When scheelite-type ScVO4 ((001)-plane biaxial strain: -1.5%) is calculated with PET-OMat-S (machine-learned potential), the strain energy Es is 4.847 meV atom⁻¹ and the ⟨σ∥⟩ (tension positive) is -4.852 GPa.